First-principles data

1. Ba4CaTa3O12 (Im-3m), carbon on the oxygen site (CO) (next to 1 Ta), dopant: C, 4.17%: TM density of states within about 0.4 eV of the Fermi energy 0.012 states/eV per atom